Calculated properties

## RhPt6Sb (P4/mmm)
r²SCAN results
intraband plasma frequency: 2.64 eV
√⟨v_F²⟩: 2.02 ×10⁵ m/s
ρ_0 × λ: 15.8 ×10⁻¹⁶ Ω m²
plasma frequency along the direction where it is lowest: 2.12 eV
plasma frequency along the direction where it is highest: 2.86 eV
ρ × λ (best axis): 13.6 ×10⁻¹⁶ Ω m²